Computed values

diamond cubic Si (Fd-3m), interstitial C next to interstitial O, charge 0, Cs symmetry by r²SCAN => mean distance from C to 3 Si neighbours (for the defect's C, 64-site cell, one k-point) 1.771 Å, mean distance from O to 2 Si neighbours (for the defect's O, 64-site cell, one k-point) 1.758 Å, net spin moment 0 μB